When Co2 Ga3 (P-3m1) (uniaxial strain ε = +2% along [0001]) is calculated with vdW-DF-cx, the electronic density of states near the Fermi level (within about 0.2 eV) is 0.838 states/eV per atom.
We ran revTPSS on Al4 Co1 Ru3 (I4/mmm) and found that its electronic density of states near the Fermi level (within about 0.2 eV) is 0.642 states/eV per atom.
We ran HSE06 hybrid DFT on Sr2LiAl7 (P-4m2) (remark: doubtful) and found that its electronic density of states near the Fermi level (within about 0.2 eV) is 0.240 states/eV per atom.
When Fe1 Ga1 Y1 (P4/nmm) (+1% (110) biaxial strain) is calculated with r2SCAN meta-GGA, the electronic density of states near the Fermi level (within about 0.2 eV) is 0.575 states/eV per atom, the strain energy per atom is 1.916 meV/atom and the ⟨σ∥⟩ (tension positive) is 1.768 GPa.